MACE-MPA-0 (machine-learned potential) gives FeCo3 (Pmmm) an atomic volume of 11.3 Å3/atom.